We ran r2SCAN on the (100) surface of Fe3Pt in Fm-3m (ending in half a plane of Fe over FePt) and found that its surface energy is 2.5 J/m².

When the (101̄2) facet of BaSr₂O₃ (barium strontium oxide) in P3̄m1, no. 164 (outermost layer BaSr₂O₃, subsurface BaSr₂O₃) is calculated with r2SCAN, the surface energy is 0.5 J/m².

We ran r2SCAN on the (100) facet of intermetallic BaAg in Pnma, no. 62 (outermost layer Ba, subsurface Ag) and found that its surface energy is 0.6 J/m².

When the (10-11) surface of Ca3(BO3)2 in R-3c (ending in O over CaBO) is calculated with r2SCAN, the surface energy is 1.3 J/m².

When the (011) surface of LiYW2O8 in P2/c (ending in half a plane of Li2O2 over O) is calculated with r2SCAN, the surface energy is 0.6 J/m².

We ran r2SCAN+rVV10 on the (001) facet of Ba₃BAsS₇ in Pnma, no. 62 (outermost layer a half-occupied layer of S, subsurface As) and found that its surface energy is 0.5 J/m².

When the (1̄12) facet of triclinic perovskite BiNiO₃ (outermost layer a half-occupied layer of O, subsurface a half-occupied layer of O, 2 O and O) is calculated with r2SCAN+U, the surface energy is 1.1 J/m².

When the (10-10) surface of BaCaCr2O8 in P-3m1 (ending in O (out of CrO2) over CrO (out of CrO2) and 2 O) is calculated with r2SCAN, the surface energy is 0.5 J/m².

We ran r2SCAN on the (102) facet of BaCuTeF in P4/nmm, no. 129 (outermost layer CuF, subsurface BaTe) and found that its surface energy is 0.3 J/m².

We ran r2SCAN on the (201) facet of intermetallic La₂Pd₂In in P4/mbm, no. 127 (outermost layer Pd, subsurface La) and found that its surface energy is 0.9 J/m².

We ran r2SCAN on the (0001) surface of YPtAs in P63/mmc (ending in half a plane of Y over As) and found that its surface energy is 1.4 J/m².

When the (010) facet of Ba₂BiZrO₆ (barium bismuth zirconium oxide) in P1̄, no. 2 (outermost layer a half-occupied layer of Bi, subsurface O) is calculated with r2SCAN, the surface energy is 0.6 J/m².